First-principles data

PBEsol run on La3PdSn3Ge2 (space group P-62m), (10-10) surface, 19.8 Å film finished: WF = 2.69 eV
HSE06 run on GaPdO2 (space group R-3m), (11-20) slab, 13.2 Å thick finished: calculated VBM–CBM gap = 0.00 eV
HSE06 run on WMn3O6 (space group R-3), Mo_W (site 1 of 2), 1-in-4 replacement (remark: not the ground state) finished: calculated max. energy gap near E_F = 1.778 eV, calculated HOMO-LUMO gap = 1.778 eV, total spin moment m_s of the cell = 60 μ_B, largest atomic spin magnetic moment = 4.555 μ_B
SevenNet-l3i5 (machine-learned potential) run on TbScGe (space group I4/mmm), (100) surface, 8.4 Å film finished: surface formation energy = 0.88 J/m2
r²SCAN run on Cs2LiPO4 (space group Cmc21), neutral Cs vacancy (7-fold site), 32-atom cell finished: total spin moment m_s of the cell = 1 μ_B, largest atomic spin magnetic moment = 0.102 μ_B
WC run on Bi2Ba4S (space group C2/m) finished: average volume per atom = 39.6 Å^3/atom
HSE06 run on Ir6Ti2B (space group Fm-3m), V_Ir^{0}, 36-atom supercell, elemental reference states (remark: doubtful: it includes the strain energy of another functional's geometry) finished: defect formation enthalpy ΔH_f = 2.54 eV
PBEsol+U run on Rb2ZnP2Se6 (space group P-1), Sb substituting for Se (site 5 of 6), 1 in 24 finished: total spin moment m_s of the cell = 1.002 μ_B, largest atomic spin magnetic moment = 0.266 μ_B
HISS run on CaY2Ru (space group P4/mmm) (remark: doubtful) finished: mean carrier speed at the Fermi energy = 4.625 10⁵ m/s
EV93 run on BiSc2LiO6 (space group R3), V_Bi^{0}, supercell size: 40 atoms finished: total spin moment m_s of the cell = 5 μ_B, largest atomic spin magnetic moment = 0.618 μ_B
PBEsol+DMFT run on Co3PdN (space group Pm-3m) finished: largest screened d-shell local moment in the paramagnetic phase = 1.092 μ_B, instantaneous d-shell moment (maximum over sites) = 1.702 μ_B
HSE06 run on MgCdZnO3 (space group P63mc), neutral Zn-on-Cd antisite, 48-atom cell finished: calculated max. energy gap near E_F = 2.123 eV, calculated HOMO-LUMO gap = 2.123 eV
HISS run on ordered GaSe0.5S0.5, I_Se in a sheet, 1-in-8 replacement (remark: doubtful) finished: conduction band minimum below the vacuum level = 3.91 eV
PBEsol+DMFT run on B-type scandium oxide (space group C2/m), Cu_Sc (site 2 of 3), 1-in-12 replacement finished: largest screened d-shell local moment in the paramagnetic phase = 0.000 μ_B, instantaneous d-shell moment (maximum over sites) = 0.820 μ_B
r2SCAN+SOC run on TiTa6Nb2 (space group P-3m1), (10-10) surface, 8.0 Å film finished: DOS within ~0.2 eV of E_F = 1.352 states/eV per atom
r²SCAN run on Sn3GaPd2Sc6 (space group I4mm) finished: crystal density = 6.127 g/cm³, avg. NN distance r_NN = 2.931 Å, unit-cell parameter a = 4.626 Å, lattice parameter c = 23.01 Å, mean bond length at the Ga site for 14-fold coordination = 3.210 Å, mean bond length at the Sn site for 14-fold coordination = 3.276 Å